DFT results

(001)-oriented anatase TiO2 after surface hydroxylation (4.7 × 10¹⁴ terminal OH groups/cm²), surface O atom (bonded to 2 Ti, and to Mo of the adsorbate; 0.9 Å below the adsorbate-free surface's top heavy atom) beside intact adsorbed MoF6, at a coverage of 0.78/nm²
functional: r2SCAN+rVV10
remark: the real surface's full reconstruction is left out; at best metastable, as a reacted form is lower
shortest O–Ti bond: 2.03 angstrom
max. O-Ti bond distance: 2.14 angstrom
length of the O-Mo bond to the adsorbed species: 1.87 angstrom